Compound, Space group, Method, Formation energy from the elements [eV per atom], experiment
CrCo2Ir, "Amm2, no. 38", DFT-r2SCAN, -0.03, -
Sc2CuZn, "Fm-3m, no. 225", DFT-r2SCAN, -0.33, -
AgRhCl4, "C2/m, no. 12", r²SCAN+rVV10, -0.81, -
AgTeSe3, "C2/m, no. 12", r²SCAN+rVV10, 0.03, -
stage-1 CsC8, -, DFT-r2SCAN, -0.08, CsC8 (phase not stated): formation enthalpy -84.5 kJ/mol (from graphite and excess metal)
Sr2Pt2GaAl, "Ibam, no. 72", DFT-r2SCAN, -0.90, -
Tl2US2F2, C2/m, r²SCAN+rVV10, -1.94, -
RhPd14Zn, "Amm2, no. 38", DFT-r2SCAN, -0.06, -